Calculated properties

Task: estimate the r2SCAN meta-GGA result for Bi2Sr5Sb2 (Cmce, No. 64).
Answer: bulk modulus B 33 GPa

Task: estimate the r2SCAN meta-GGA result for Ti2Ta2C3 (C2/m).
Answer: bulk modulus B 233 GPa

Task: estimate the r2SCAN meta-GGA result for GaCdTb (P-62m, No. 189).
Answer: bulk modulus B 76 GPa

Q: What does r2SCAN meta-GGA give for Sn3CdCa3 (C2/m, No. 12)?
A: The bulk modulus B is 43 GPa.

Task: estimate the r2SCAN meta-GGA result for NbTlO4 (C2/c, No. 15).
Answer: bulk modulus B 123 GPa

Q: What does r2SCAN meta-GGA give for Ti2ReTc (Fm-3m)?
A: The bulk modulus B is 230 GPa.

Q: What does r2SCAN meta-GGA give for CeGeO4 (I41/amd)?
A: The bulk modulus B is 162 GPa.

Q: What does r2SCAN meta-GGA give for Sn6Fe3Mn3Er (P6mm, No. 183)?
A: The bulk modulus B is 71 GPa.